DFT results

With HSE06 on r²SCAN geometries, we obtain for an O atom (bonded to 2 In and 1 Zn; 3.95 Å from the defect) at an O vacancy holding one H (charge +1; as H on metal; the missing O was bonded to 2 In and 1 Zn; nearest metals In at 2.1 Å, In at 2.1 Å, Zn at 2.7 Å, Zn at 3.6 Å and Zn at 3.6 Å) in amorphous InGaZnO4 of low density (5.53 g/cm³) (remark: such values missed their lab check; a learned potential made the glass) a ¹⁷O NMR quadrupolar coupling parameter C_Q of 5.33 MHz.